Within r2SCAN, V substituting for Mo in a sheet of MoSe2 (25% V) is found to have an E_vac − E_VBM of 5.60 eV.